{"formula": "low-density a-InGaZnO4 (ρ = 5.24 g/cm³)", "case": "O atom (of a hydroxyl; neighbours Zn at 1.95 Å (which has 4 O), In at 2.19 Å (6 O); H at 0.963 Å; 0.96 Å from the defect) at interstitial H (charge -1; as a hydroxyl; nearest metals Zn at 2.5 Å, Ga at 2.7 Å, In at 2.9 Å, Ga at 3.3 Å and Ga at 3.6 Å)", "xc": "LAK ΔSCF on r2SCAN geometries", "remark": "a learned potential made the glass; metals trap two of the electrons, and in HSE06 such forms are almost never as stable as charge +1; includes a lasting rearrangement of the glass; without the cell's charged background, about 0.2 eV higher per unit of positive charge", "core-level O 1s binding-energy shift (relative to its element's mean in the defect-free film) [eV]": 1.02}